InAuO2 in P63/mmc, hexagonal was studied in N12, where its mean atomic volume equals 14.6 Å^3/atom. Within r²SCAN+SOC, V3NbN4 in I4/mmm, tetragonal is found to have a mean atomic volume of 9.2 Å^3/atom.